{"formula": "YAu3Ga2", "sg": "C2/m", "case": "(100) surface, 7.6 Å film", "xc": "DFT (PBEsol)", "calculated band gap Eg [eV]": 0.00}
{"formula": "Pd6Ag5Bi", "sg": "No. 65", "xc": "DFT (PBEsol)", "average volume per atom [Å3/atom]": 16.1}
{"formula": "L12 ZrPt3(111) surface", "case": "4.6 Å thick", "xc": "EAM (force field)", "specific surface energy [J/m2]": 1.77}
{"formula": "Nb8W2Mo", "sg": "No. 12", "xc": "DFT (PBEsol)", "average volume per atom [Å3/atom]": 16.9}
{"formula": "Ti2TaFe", "sg": "No. 123", "xc": "optB86b-vdW", "electronic density of states near the Fermi level (within about 0.2 eV) [states/eV per atom]": 0.855, "⟨vF⟩ [10⁵ m/s]": 3.295}
{"formula": "PdNiGeSi", "sg": "Pmc21", "xc": "DFT (r2SCAN)", "average volume per atom [Å3/atom]": 14.0}
{"formula": "Ga3Al2P3Sb2", "sg": "No. 160", "case": "point defect S_Sb (next to 4 Ga), 1 in every 8 substituted", "xc": "DFT (r2SCAN)", "electronic density of states near the Fermi level (within about 0.4 eV) [states/eV per atom]": 0.159}
{"formula": "BaCaPt(100) surface", "sg": "No. 129", "case": "4.7 Å thick", "xc": "hybrid DFT (HSE06)", "remark": "doubtful", "electronic density of states near the Fermi level (within about 0.2 eV) [states/eV per atom]": 0.525}
{"formula": "Ta2NbSi2(100) surface", "sg": "No. 127", "case": "10.0 Å thick", "xc": "DFT (PBEsol)", "calculated band gap Eg [eV]": 0.00}
{"formula": "A15 Zr3Au", "xc": "OFR2", "electronic density of states near the Fermi level (within about 0.4 eV) [states/eV per atom]": 0.994}
{"formula": "Sc4Ni5Zn(110) surface", "sg": "No. 123", "case": "6.6 Å thick", "xc": "HSEsol", "electronic density of states near the Fermi level (within about 0.2 eV) [states/eV per atom]": 0.500}
{"formula": "Sb2AsTeS", "sg": "No. 12", "xc": "PET-OMat-S (machine-learned potential)", "remark": "doubtful: it includes the strain energy of another functional's geometry", "ΔH_mix relative to Sb2AsS2 (C2/m) and Sb2AsTe2 (C2/m) [meV/atom]": 0.851}
{"formula": "ZrRh6Ge4", "sg": "No. 187", "case": "point defect Vac_Rh⁰ (5-fold site), 33 atoms per supercell, pure elements as reference", "xc": "DFT (r2SCAN)", "ΔEf [eV]": 1.49}
{"formula": "ZrV3Mo2N6", "sg": "No. 156", "case": "point defect Va_V⁰ (site 2 of 3), 48-atom host supercell", "xc": "r²SCAN+SOC", "electronic density of states near the Fermi level (within about 0.4 eV) [states/eV per atom]": 0.510}
{"formula": "La3PdSn3Ge2(10-10) surface", "sg": "No. 189", "case": "19.8 Å thick", "xc": "PET-MAD-S 1.6 (machine-learned potential)", "specific surface energy [J/m2]": 0.74}
{"formula": "SnGe6Si9", "sg": "Pm", "case": "Ga substituting for Si (site 1 of 9), 1 in 18", "xc": "DFT (PBEsol)", "calculated energy of the lowest unoccupied state relative to the highest occupied state [eV]": 0.000}
{"formula": "AgZnIn", "sg": "No. 156", "xc": "DFT (r2SCAN)", "remark": "doubtful", "electronic density of states near the Fermi level (within about 0.4 eV) [states/eV per atom]": 0.315}
{"formula": "Ga4As3N", "sg": "No. 221", "xc": "BLYP", "remark": "doubtful: it includes the strain energy of another functional's geometry", "ΔH_mix relative to GaN (Fm-3m) and GaAs (Fm-3m) [meV/atom]": 296.3}
{"formula": "CsRbK4O2Cl2", "sg": "No. 83", "xc": "DFT (PBEsol)", "conduction-band effective mass [m0]": 0.38}
{"formula": "Mo2SSe3", "sg": "No. 25", "case": "point defect Vac_Se⁰ (site 3 of 3), 48-atom host supercell", "xc": "M05-2X", "calculated largest eigenvalue gap in the neighborhood of the Fermi level [eV]": 3.203, "calculated energy of the lowest unoccupied state relative to the highest occupied state [eV]": 3.203}
{"formula": "Hf3Ti2In", "sg": "No. 65", "xc": "hybrid DFT (HSE06)", "electronic density of states near the Fermi level (within about 0.2 eV) [states/eV per atom]": 0.822}
{"formula": "Cu2C3S3", "sg": "No. 2", "case": "point defect Cd_Cu (site 3 of 3), 1 in every 8 substituted", "xc": "DFT (PBEsol)", "remark": "doubtful: the average over energy may be far from the value at the Fermi level itself, and can even change the other way", "electronic density of states near the Fermi level (within about 0.4 eV) [states/eV per atom]": 0.160}
{"formula": "ZrSn3S8", "sg": "No. 156", "xc": "HSE12s", "calculated largest eigenvalue gap in the neighborhood of the Fermi level [eV]": 1.949, "calculated energy of the lowest unoccupied state relative to the highest occupied state [eV]": 1.949}
{"formula": "Ta3B4", "sg": "Immm", "case": "Fe substituting for Ta (7-fold site), 1 in 15", "xc": "DFT (PBEsol)", "substitution energy [eV]": 1.73}
{"formula": "BiSbIn2O6", "sg": "No. 146", "xc": "MACE-MPA-0 (machine-learned potential)", "B0 [GPa]": 56}
{"formula": "TaW2", "sg": "No. 139", "xc": "HISS", "electronic density of states near the Fermi level (within about 0.4 eV) [states/eV per atom]": 0.399}
{"formula": "MgIrZn2O6", "sg": "R3", "case": "neutral Zn-on-Ir antisite, 40-atom cell", "xc": "DFT (r2SCAN)", "electronic density of states near the Fermi level (within about 0.4 eV) [states/eV per atom]": 0.447}
{"formula": "PbSnSe2(11-20) surface", "sg": "No. 166", "case": "6.4 Å thick", "xc": "HISS", "remark": "doubtful: it includes the strain energy of another functional's geometry", "specific surface energy [J/m2]": 0.51}
{"formula": "Si4CGe3(11-20) surface", "sg": "No. 156", "case": "7.4 Å thick", "xc": "DFT (PBEsol)", "valence band maximum below the vacuum level [eV]": 4.85}
{"formula": "LaIrRhSnP", "sg": "No. 129", "case": "point defect Sn_Rh⁰, 30-atom host supercell", "xc": "DFT (r2SCAN)", "maximum displacement of a host atom from its unrelaxed position [Å]": 0.294}
{"formula": "TaVMo8Si6", "sg": "No. 5", "case": "point defect Va_Si⁰ (next to 8 Mo, 1 Ta and 1 V), 32 atoms per supercell, pure elements as reference", "xc": "DFT (r2SCAN)", "ΔEf [eV]": 3.25}
{"formula": "In3GaAs4", "sg": "No. 156", "case": "point defect Ge_Ga, 1 in every 4 substituted", "xc": "hybrid DFT (HSE06)", "calculated energy of the lowest unoccupied state relative to the highest occupied state [eV]": 0.000}